{"compound": "bare Mo(110)", "system": "triethylaluminium adsorbed on a full inhibitor layer of (dimethylamino)trimethylsilane (bound by SiMe3(NMe2) → SiC5H14N* + ½ H2; 2.0 per nm²), 1.54 nm² cell", "method": "transition-state theory on r2SCAN+rVV10", "remark": "not checked against measurements; the inhibitors move aside, over an unknown barrier; with estimated vibrations", "Arrhenius activation energy of molecular desorption at 250 °C [eV]": 1.63, "log10 of the desorption prefactor of the molecularly adsorbed species in s⁻¹ at 250 °C": 19.9, "log10 of the molecular desorption rate constant in s⁻¹ at 150 °C": 0.5, "log10 of the molecular desorption rate constant in s⁻¹ at 250 °C": 4.2, "log10 of the molecular desorption rate constant in s⁻¹ at 350 °C": 6.7}
{"compound": "atomic Cu adsorbed on Al-terminated θ-CuAl2(001) precovered with 5.5 Cl per nm²", "system": "A = 1.46 nm²", "method": "rev-vdW-DF2", "remark": "this method missed its lab check on clean surfaces; the surface itself rearranges; an adsorbed atom has sunk below the surface", "ΔE_f (reference: Cu(s)) [eV]": -0.06, "adsorption energy penalty vs. the clean surface (positive = weaker binding) [eV]": -0.46}
{"compound": "gaseous Si(NMe2)2(OH)", "system": "name: bis(dimethylamido)(hydroxo)silicon", "method": "binary-encounter-Bethe (BEB) theory on Hartree-Fock orbitals with an ωB97M-V threshold", "remark": "not checked against measurements", "total electron impact ionisation cross-section at 8 eV [Å²]": 0.204, "total electron impact ionisation cross-section at 10 eV [Å²]": 0.601, "total electron impact ionisation cross-section at 12 eV [Å²]": 1.34, "total electron impact ionisation cross-section at 15 eV [Å²]": 2.74, "total electron impact ionisation cross-section at 20 eV [Å²]": 6.72, "total electron impact ionisation cross-section at 30 eV [Å²]": 13.1}
{"compound": "methylated amorphous SiO2 (a model of SiOCH), with 2.8 Si-CH3 and 1.4 OH per nm²", "system": "reaction O-H* + SnCl4 → O-SnCl3* + HCl, 1.45 nm² cell, gas at 10 Pa", "method": "transition-state theory on HSE06-D3(BJ)//r2SCAN+rVV10", "remark": "r2SCAN+rVV10 missed its lab check on sticking probabilities; one patch of a glass that a learned potential made; the slab may have a lower form", "Arrhenius activation energy at 250 °C, relative to the adsorbed state [eV]": 0.70, "decadic logarithm of the rate coefficient in s⁻¹ for reaction out of the adsorbed state at 250 °C": 5.8, "log10 of the reverse rate constant in s⁻¹ at 250 °C": 8.9, "log10 γ (γ = reaction probability per collision) at 250 °C": -5.7}
{"compound": "two-atom system of uncharged Ir and Pb in free space", "system": "head-on impact, CM-frame energies, lowest electronic state obtained", "method": "scalar-relativistic MP2", "remark": "not checked against measurements", "distance of closest approach at 300 eV [Å]": 1.051}
{"compound": "amorphous HfO2 with 6.7 OH per nm²", "system": "reaction C6H13S* + H* → HexSH at a full inhibitor layer of hexanethiol (bound by HexSH + OH* → C6H13S* + H2O; 4.2 per nm²), 1.19 nm² cell", "method": "r2SCAN+rVV10", "remark": "this method missed its lab check on layers' densities and losses; one patch of a glass that a learned potential made", "activation barrier [eV]": 0.42, "ΔE_rxn (adsorbed products) [eV]": 0.20, "reaction energy ΔE, products fully separated [eV]": 1.34, "reaction energy for desorption of the gaseous product [eV]": 1.14}
{"compound": "amorphous Al2O3 with 7.2 OH/nm²", "system": "reaction Mo(CO)6 → Mo(CO)5* + CO at a full inhibitor layer of hexafluoroacetylacetone (enol) (bound by Hhfac + OH* → C5HO2F6* + H2O; 2.7 per nm²), less one molecule per cell,, at a gas pressure of 10 Pa, in a 1.11 nm² simulation cell", "method": "transition-state theory on optB88-vdW//r2SCAN+rVV10", "remark": "not checked against measurements; an unconfirmed saddle; one patch of a glass that a learned potential made; the slab has a lower form; with estimated vibrations", "lg(r_net / s⁻¹) per site, competing pathways excluded, T = 150 °C": -16.7, "lg(r_net / s⁻¹) per site, competing pathways excluded, T = 250 °C": -13.6, "lg(r_net / s⁻¹) per site, competing pathways excluded, T = 350 °C": -11.4}
{"compound": "o-phase Hf0.5Zr0.5O2 with W(001) top and bottom electrodes and 6.0 added O per nm²", "system": "O atom (bonded to 2 Hf at 2.13 to 2.18 Å and 2 Zr at 2.25 to 2.30 Å; 4.1 Å into the orthorhombic Hf0.5Zr0.5O2 from the electrode's outer plane that the polarization points towards) in a stack", "method": "DFT (r2SCAN)", "remark": "one small model of the interface; the stack has a lower, rebuilt form", "net atomic charge of O from Bader analysis of the ground state [e]": -1.36, "electron gain on the core-hole atom in bands within about 1 eV of the Fermi level": 0.00}
{"compound": "gas-phase fragmentation of WH4⁺ to H⁺ and neutral WH3", "method": "ωB97M-V//ωB97X-D3(BJ)", "remark": "not checked against measurements", "reaction energy for dissociation at 0 K [eV]": 7.50}
{"compound": "addition channel of the gas-phase MoO2Cl2 + CH4 reaction leading to Mo(CH3O)(OH)Cl2", "method": "ωB97X-D3(BJ)", "Δ_rS(298 K, 1 bar) [J/(mol K)]": -99.8, "ZPE correction to ΔH_rxn [kJ/mol]": 9.5}
{"compound": "a-InGaZnO (In:Ga:Zn = 5:1:6)", "system": "Zn atom (bonded to 4 O; 3.93 Å from the defect) at an O vacancy holding one H (charge +1; as H on metal; the missing O was bonded to 4 In; nearest metals In at 1.9 Å, In at 2.3 Å, In at 2.3 Å, In at 2.4 Å and In at 3.8 Å)", "method": "LAK on r2SCAN geometries", "remark": "such values missed their lab check; a learned potential made the glass", "zinc-67 quadrupolar coupling C_Q [MHz]": 14.1}
{"compound": "a-InGaZnO (In:Ga:Zn = 2:2:1)", "system": "Ga atom (bonded to 4 O; 3.06 Å from the defect) at interstitial H (charge -1; as H on metal; nearest metals Ga at 1.7 Å, Zn at 1.8 Å, Zn at 2.7 Å, Ga at 3.0 Å and Ga at 3.1 Å)", "method": "DFT (r2SCAN)", "remark": "not checked against measurements; a learned potential made the glass; usually not the lowest form at this charge; without the cell's charged background, about 0.2 eV higher per unit of positive charge; with the core hole its sign may differ", "Ga 1s BE shift (initial state only) vs. mean Ga BE of the defect-free film [eV]": -0.46, "Ga 1s binding energy shift without final-state effects, relative to the same atom in the absence of the defect [eV]": 0.04}
{"compound": "fifth transition state in the aqueous cleavage of the Si-N bond of Si(NH2)3-NHBH2 (a cluster model of SiBN) by HF with H3O⁺", "system": "3 further explicit waters, etchant at 1 mol/L, its parts already together, associative path; at this point: Si-N breaks and 2 H transfers", "method": "B3LYP-D4/C-PCM", "Si–N(leaving group) distance [Å]": 2.503, "magnitude of the imaginary frequency ν‡ [cm^-1]": 91}
{"compound": "defect complex of an oxygen vacancy and an added nitrogen atom near the a-Al2O3/a-InGaZnO4 heterointerface", "system": "d_int = 5.1 Å (in a-Al2O3, from interface #2)", "method": "DFT (r2SCAN)", "remark": "one site in one model; includes a wider rearrangement of the stack; not checked against measurements", "detachment energy of nitrogen as a free atom, with the charge state staying at +1 [eV]": 4.24}
{"compound": "an isolated pair of neutral Fe and Nb atoms", "system": "lowest electronic state found, relative to the separate atoms", "method": "scalar-relativistic LDA", "remark": "not checked against measurements", "energy relative to the separated atoms at R = 0.6 Å [eV]": 955.6, "energy relative to the separated atoms at R = 0.7 Å [eV]": 519.9, "energy relative to the separated atoms at R = 0.8 Å [eV]": 283.6, "energy relative to the separated atoms at R = 0.9 Å [eV]": 158.6, "energy relative to the separated atoms at R = 1 Å [eV]": 89.65, "energy relative to the separated atoms at R = 1.1 Å [eV]": 49.71}
{"compound": "reaction Ni(iPr-dad)* → Ni* + iPr-dad* on Ni(111)", "system": "iPr-dad: 1,4-diisopropyl-1,4-diazabutadiene", "method": "RPBE//rev-vdW-DF2", "remark": "this method puts whole depositions too far uphill", "reaction energy with each species adsorbed separately [eV]": 0.52}